Within r²SCAN, IrTaSi (Pnma) (structure optimized with r2SCAN, axes chosen so that c > a > b) is found to have a ρ₀λ product along a (constant mean free path approximation) of 51.4 ×10⁻¹⁶ Ω m², a ρλ along the b axis at constant λ of 35.9 ×10⁻¹⁶ Ω m², a (ρ₀λ)_c, constant mean free path of 59.8 ×10⁻¹⁶ Ω m² and a ρλ (constant λ, from direction-averaged σ) of 46.9 ×10⁻¹⁶ Ω m².
Within one-shot HSE06 on r2SCAN+rVV10 orbitals and geometries, a freestanding HfO2 membrane with (111) faces and 5 cation layers, derived from the polar oIII polymorph (Pca2_1) (polar axis along c, 3 H2O adsorbed on each surface and 1 H⁺ transferred from the positive to the negative surface per 45 Å² cell) (remark: this method missed its lab check; sensitive to the arrangement of H; the k-mesh can miss a band edge) is found to have a depth of the bulk valence band maximum below the vacuum level of the positive polar face of 7.80 eV and an IE from the bulk valence band edge (P⁻ face) of 6.83 eV.
Sn3Zr5N (P63/mcm) was studied in r²SCAN, where its a equals 8.450 angstrom and its unit-cell parameter c equals 5.783 angstrom.
the perovskite compound YAlO3 (stress-free Pnma crystal, a ≤ b ≤ c along the pseudocubic cell edges) was studied in r2SCAN+rVV10 (remark: this method missed its lab check), where its soft-mode wavenumber along a equals 228 cm-1, its frequency of the soft mode polarized along b equals 239 cm-1, its soft-mode wavenumber along c equals 239 cm-1, its fractional soft-mode contribution to ε_ion along a equals 0.65, its ratio of the soft-mode dielectric strength to the ionic permittivity along b equals 0.32 and its soft-mode fraction of the ionic dielectric constant along c equals 0.32.
the reaction Ru(C2H5)Cp(CO)2(g) + 2 H2(g) → Ru(s) + 7/2 C2H4(g) + 2 CO(g) was studied in rev-vdW-DF2 (remark: this method missed its lab check, putting depositions too far uphill), where its ΔE_rxn (electronic) equals 2.55 eV, its reaction free energy at 200 °C with each gas at 1 bar equals 0.47 eV, its reaction free energy at 300 °C with each gas at 1 bar equals 0.03 eV and its reaction free energy at 400 °C with each gas at 1 bar equals -0.40 eV.
Within GGA-PBEsol, the perovskite compound BaTiO3 (P4mm film, (001) orientation, epitaxially clamped to SrVO3) (remark: not checked against measurements) is found to have a lowest optical phonon frequency ω(Γ) for the 20-atom cell with no LO-TO correction of 94 cm-1 and a highest optical phonon frequency at q = 0 (20-atom cell, no non-analytical correction) of 822 cm-1.
the gas-phase dissociative ionization e⁻ + Si(CH2tBu)Cl3 → SiCl3⁺ + CH2tBu + 2 e⁻ was studied in r2SCAN-D4//ωB97X-D3(BJ) (remark: not checked against measurements), where its 0 K thermochemical threshold energy equals 11.46 eV.
the Ge wet-etch step modeled by Ge-Ge cleavage of the GeHF2-GeH3 cluster with HF in water (3 additional explicit H₂O, etchant at 1 mol L⁻¹, associative reaction path) was studied in r2SCAN-D4/SMD//B3LYP-D4 (remark: this method missed its lab check; the change with temperature is unreliable; the vibrations don't confirm a saddle; ωB97M-V's barriers for Ge and SiGe are far above those from measured etch rates), where its per-bond log10 TST rate (rate in s⁻¹) for 1 M etchant at T = 80 °C equals -10.8.
Within r2SCAN-D4//ωB97X-D3(BJ), the gas-phase dissociative ionization e⁻ + BH(OMe) → B(OMe) + H⁺ + 2 e⁻ (remark: not checked against measurements) is found to have a 0 K thermochemical threshold energy of 16.23 eV.
The etch step CHF3(g) → CHF2 (on 1 O) + F (on 2 In) (CHF3 breaking its C-F bond) on bixbyite-structured In2O3 (111) surface without adsorbates (1.78 nm² slab model) was studied in RPBE//r2SCAN+rVV10 (remark: not checked against measurements), where its adsorption energy ΔE_ads of the unreacted species (more negative = more strongly bound) equals 0.05 eV and its ΔE_rxn from isolated reactants to product equals -1.23 eV.
The etch step *IrBr2 + *Br → IrBr3(g) (the Ir is an adatom, and takes Br from the terrace) on Ir(111) with a terrace Br coverage of 3.9 nm⁻² (A = 1.02 nm² per surface cell) was studied in r2SCAN+rVV10 (remark: the saddle may be that of another motion), where its ΔZPE of the barrier equals 0.00 eV.
Within r2SCAN+rVV10, wurtzite AlN alloyed with Be and Ti at 25% and 25% of the cation sites, respectively (fully relaxed, single Al24Be12Ti12N48 SQS) (remark: not checked against measurements) is found to have a lattice constant a of 3.121 angstrom and a c lattice parameter of 4.779 angstrom.